DFT results

r2SCAN+rVV10 run on Sc5S6 (space group C2/m), Mo substituting for Sc (site 3 of 3), 1 in 15 finished: substitutional energy = 4.26 eV